Calculated properties

BaSrPb₂Te₄ [P2/m, No. 10] was studied in PBEsol, where its formation energy equals -1.0 eV per atom.